aqueous [WO(C6H4O2)2(OH)]⁻, distorted octahedral, singlet, ligand bound by 4 phenolic O; ligand, in any protonation state: catecholate by B3LYP-D4/C-PCM with no outer waters → shortest bond length from W to the ligand's phenolic O 1.970 Å, longest bond length from W to the ligand's phenolic O 2.103 Å, W–oxo bond length 1.739 Å, W–OH bond length 1.927 Å